When the Ni3B/BAs(001) interface is calculated with r2SCAN with HSE06 band edges (remark: this method failed its lab check), the n-type Schottky barrier is 1.34 eV and the p-type Schottky barrier is 0.43 eV.
When the MoIr/6H-SiC(0001) interface is calculated with r2SCAN meta-GGA, the interface energy per unit area is 1.26 J/m².
When monoclinic Ba3As14(001)/orthorhombic LiC(011) is calculated with r2SCAN+rVV10, the separation work is 0.15 J/m², the shortest nearest-neighbour distance across the interface is 2.77 Å and the interface dipole is -0.02 eV.
We ran HSE06 hybrid DFT on Se_As substitutional defect at the interface between TiN(001) and In0.5Ga0.5As(001) (2D concentration of 1.44×10¹⁴ atoms per cm²) (remark: the Fermi level reaches a band edge; an idealized interface; the same calculation in r2SCAN failed its lab check on Si and Ge) and found that its electron injection barrier at the contact is -0.03 eV and its Schottky barrier height to p-type material, φBp is 0.66 eV.
We ran r2SCAN+rVV10 with dielectric-dependent hybrid r2SCAN band edges on tetragonal AlInP2(100) [zincblende (110)] grown on tetragonal ZnSnAs2(110) (remark: not checked against measurements) and found that its Ev(AlInP2) - Ev(ZnSnAs2) is -0.92 eV and its Ec(AlInP2) - Ec(ZnSnAs2) is 0.83 eV.
When the β-Al0.5In0.25Ga1.25O3–β-Ga2O3 heterointerface on a (010) β-Ga2O3 substrate is calculated with a dielectric-dependent hybrid with spin–orbit coupling (remark: this method failed a lab check: barrier for holes), the Ev(β-Al0.5In0.25Ga1.25O3) - Ev(β-Ga2O3) is 0.099 eV.
When the YGa6/AlGaN2(10-10) interface is calculated with r2SCAN with HSE06 band edges (remark: this method failed its lab check), the n-type Schottky barrier is 1.63 eV and the p-type Schottky barrier is 2.56 eV.
We ran r2SCAN with HSE06 band edges on the TiN/CdTe(110) interface (remark: this method failed a lab check: a barrier's change between two contacts on one III–V crystal; this method failed a lab check: a barrier's change between two nitrides or other such compounds on Si or Ge) and found that its n-type Schottky barrier is 0.33 eV and its p-type Schottky barrier is 0.91 eV.
When the HfGe2/GaP(100) interface is calculated with r2SCAN meta-GGA, the interface energy per unit area is 0.39 J/m².
We ran a dielectric-dependent hybrid with spin–orbit coupling on the Ba0.5Pb0.5TiO3–LaAl0.25Sc0.75O3 heterointerface on a (001) LaAl0.25Sc0.75O3 substrate (remark: this method failed a lab check: barrier for electrons) and found that its Ec(LaAl0.25Sc0.75O3) - Ec(Ba0.5Pb0.5TiO3) is 2.867 eV.
When α-MoB(001) on orthorhombic SiS2(010) is calculated with r2SCAN+rVV10 with HSE06 band edges (remark: this method failed a lab check: a barrier's change between two metals on one substrate), the n-type Schottky barrier is 1.57 eV and the p-type Schottky barrier is 2.31 eV.
When the Mo2B/InAlP2(001) interface is calculated with r2SCAN meta-GGA, the interface energy per unit area is 0.60 J/m².
We ran r2SCAN+rVV10 on orthorhombic AuSn4(010)/cubic FeSi(100) and found that its shortest nearest-neighbour distance across the interface is 2.51 Å and its interface dipole is -0.24 eV.
When Te-doped TiSi(001)/Si(111) interface (Te on Si site) (2D concentration of 1.95×10¹⁴ atoms per cm²) is calculated with HSE06 hybrid DFT (remark: the contact is strongly strained; this method puts another site lower; a lone dopant may differ; an idealized interface; the same calculation in r2SCAN failed its lab check), the relative energy when substituting for Si in the bulk-like region of Si (main interface site = 0) is 1.24 eV, the site energy when replacing a host atom in the third silicon atomic layer, with the main interface site taken as zero is 1.00 eV, the E(Si site, 1st atomic layer of Si) − E(main interface site) is -0.14 eV, the relative energy E_rel at the silicon site in the 1st atomic plane of TiSi (main interface site taken as zero) is 0.00 eV and the energy for Si-site substitution in the TiSi interior with respect to the main interfacial site is 1.11 eV.
We ran r2SCAN+rVV10 on 1T'-MoTe2(001)/β-W(111) and found that its separation work is 2.41 J/m², its shortest nearest-neighbour distance across the interface is 2.69 Å and its work function difference (MoTe2 minus W) is 0.48 eV.
We ran r2SCAN+rVV10 on orthorhombic KNbO3(100)/tetragonal Cu2ZnSnSe4(100) and found that its separation work is 0.36 J/m², its shortest nearest-neighbour distance across the interface is 1.86 Å and its interface dipole is -2.58 eV.
We ran r2SCAN with HSE06 band edges on the ScAu/InAlP2(110) interface (remark: this method failed its lab check) and found that its n-type Schottky barrier is 0.98 eV and its p-type Schottky barrier is 1.25 eV.
When I41md NbP(103) on Fd-3m C(100) is calculated with r2SCAN+rVV10 (remark: this method failed a lab check: work of separation), the separation work is 2.80 J/m².
We ran HSE06 hybrid DFT on Sc_Al or Sc_Ga at the AlN/GaN(0001) interface (2D concentration of 2.85×10¹⁴ atoms per cm²) and found that its energy for Ga-site substitution in the GaN interior with respect to the main interfacial site is 0.09 eV, its relative energy ΔE at the substitutional Ga site in the third atomic layer of GaN (main interface site taken as zero) is 0.09 eV, its relative energy (Al site in the 2nd atomic layer of AlN vs. main interface site) is 0.00 eV and its energy for Al-site substitution in the AlN interior with respect to the main interfacial site is -0.04 eV.
When Ir(111) bonded to thortveitite-structured Sc2Si2O7(110) is calculated with r2SCAN+rVV10 (remark: this method failed a lab check: a work of adhesion's change between two substrates), the ideal work of separation (W_sep) is 0.95 J/m², the work of adhesion Wad (at most 2γ_metal) is 0.95 J/m² and the angle of contact is 132 °.
We ran r2SCAN+rVV10 on Ca(111) bonded to C(110) (diamond type) (remark: this method failed its lab check) and found that its ideal work of separation (W_sep) is 3.21 J/m², its work of adhesion Wad (at most 2γ_metal) is 1.12 J/m² and its angle of contact is 0 °.
We ran r2SCAN+rVV10 with HSE06 band edges on the TiN(110)/monolayer MoSe2 contact (remark: this method failed a lab check: a barrier's change between two contacts, against spectra) and found that its n-type Schottky barrier is 0.441 eV and its p-type Schottky barrier is 1.364 eV.
We ran r2SCAN+rVV10 on a bilayer of Nb3SBr7 (remark: this method failed a lab check: normal stiffness) and found that its interlayer normal stiffness is 54.1 GPa/nm.
When the K0.5Na0.5Ta0.25Nb0.75O3–LaGaO3 heterointerface on a (001) K0.5Na0.5Ta0.25Nb0.75O3 substrate is calculated with a dielectric-dependent hybrid with spin–orbit coupling (remark: this method failed a lab check: barrier for electrons), the Ec(LaGaO3) - Ec(K0.5Na0.5Ta0.25Nb0.75O3) is 2.399 eV.